Calculated properties

Crystal; lab value; Method; Binding energy of the lowest direct exciton [eV]; Energy of the lowest bright exciton [eV]; Onset of strong absorption (10 per μm) [eV]; Reflectance at 589 nm [%]; Refractive index at 589 nm
rhombohedral KNbO3; KNbO3 (Amm2): refractive index 2.33 (at 633 nm); HSE06+BSE; 0.656; 4.110; 4.017; 16.20; 2.348